First-principles data

Pb2ZrTiO6 in R3m by RPBE => energy relative to the Pmm2 structure 15.24 meV/atom
Sr2ZrTiO6 in I4/m, No. 87 by r²SCAN+rVV10 (remark: doubtful: it includes the strain energy of another functional's geometry) => energy relative to the Pmm2 structure -33.43 meV/atom
rock-salt SiC in Fm-3m, No. 225 by PET-OMAD-S (machine-learned potential) (remark: doubtful: it includes the strain energy of another functional's geometry) => energy relative to the Pmm2 structure -385.9 meV/atom
Ba2ZrTiO6 in Pmm2, No. 25, started as Pm by PBEsol => energy relative to the Pmm2 structure 0.00 meV/atom
Ta2O5 in Cmmm by AM05 (remark: doubtful: it includes the strain energy of another functional's geometry) => energy relative to the Pmm2 structure -41.05 meV/atom
MgZnO2 in P3m1 by PBE (remark: doubtful: it includes the strain energy of another functional's geometry) => energy relative to the Pmm2 structure -19.09 meV/atom
TiMo in Pm-3m, No. 221 by r²SCAN+rVV10 (remark: doubtful: it includes the strain energy of another functional's geometry) => energy relative to the Pmm2 structure 69.59 meV/atom
K2TaNbO6 in P4/mmm by PBE (remark: doubtful: it includes the strain energy of another functional's geometry) => energy relative to the Pmm2 structure 2.22 meV/atom
Pb2SnTiO6 in Fm-3m, No. 225 by WC (remark: doubtful: it includes the strain energy of another functional's geometry) => energy relative to the Pmm2 structure 2.91 meV/atom
Sr2ZrSnO6 in Fm-3m, No. 225 by MACE-MPA-0+D3(BJ) (machine-learned potential) => energy relative to the Pmm2 structure -24.80 meV/atom